{"compound": "interstitial O₂ molecule in InGaZnO₄ (amorphous, 270 K/ps cooling)", "system": "charge -2, as a peroxide ion, with O bonded to In at 2.05 Å, and O bonded to In at 2.17 Å, Ga at 2.17 Å", "method": "r²SCAN", "remark": "a learned potential made the glass; in a larger cell the conduction band may take its electrons", "d_O–O [Å]": 1.474, "harmonic wavenumber of the highest localised defect vibration (host immobilised) [cm-1]": 897, "mean Bader atomic charge Q_B of the specified O atoms [e]": -0.70}